{"compound": "rhombohedral LiNO3", "space_group": "R-3c, #167", "method": "r2SCAN meta-GGA", "energy offset between the first and second valence bands [eV]": 0.00}
{"compound": "Pd12Cu3In", "space_group": "P4/mmm", "method": "r2SCAN meta-GGA", "formation energy [eV per atom]": -0.16}